DFT results

Calculations on MgF2 (100) (P42/mnm) grown on ScN (100) (Fm-3m) with r2SCAN+rVV10 yield a work per unit area to separate the interface into two free surfaces of 0.689 J m⁻², a shortest nearest-neighbor distance across the interface of 2.16 Å and an interface dipole barrier of 1.07 eV.
Calculations on I4/mmm K2MgH4(001) on Fd-3m Ge(100) with r2SCAN+rVV10 yield a work per unit area to separate the interface into two free surfaces of 0.967 J m⁻², a shortest nearest-neighbor distance across the interface of 1.84 Å and an interface dipole barrier of -4.07 eV.
With r2SCAN+rVV10, we obtain for P63/mmc BN(0001) on Pnma SrCO3(100) a work per unit area to separate the interface into two free surfaces of 0.349 J m⁻², a shortest nearest-neighbor distance across the interface of 2.74 Å and an interface dipole barrier of -0.0990 eV.
Calculations on P63/mmc Mo2GaC(10-10) on Fm-3m BaS(100) with r2SCAN+rVV10 (remark: this method failed a lab check: work of separation) yield a work per unit area to separate the interface into two free surfaces of 0.625 J m⁻².
Calculations on AgInTe2 (001) (I-42d) grown on BaSnO3 (100) (Pm-3m) with r2SCAN+rVV10 yield a work per unit area to separate the interface into two free surfaces of 0.761 J m⁻², a shortest nearest-neighbor distance across the interface of 2.19 Å and an interface dipole barrier of 1.24 eV.
With r2SCAN+rVV10, we obtain for TmTl (111) (Pm-3m) grown on Sc5Si3 (0001) (P63/mcm) a work per unit area to separate the interface into two free surfaces of 2.08 J m⁻², a shortest nearest-neighbor distance across the interface of 2.80 Å and a contact potential difference V_CPD of 0.533 eV.
Calculations on Cr (110) (Im-3m) grown on LaBr3 (10-10) (P63/m) with r2SCAN+rVV10 (remark: this method failed a lab check: work of separation) yield a work per unit area to separate the interface into two free surfaces of 0.673 J m⁻².
With r2SCAN+rVV10, we obtain for Nb (100) (Im-3m) grown on Ta2Se (001) (P4/nmm) a work per unit area to separate the interface into two free surfaces of 2.21 J m⁻², a shortest nearest-neighbor distance across the interface of 2.60 Å and a contact potential difference V_CPD of -0.172 eV.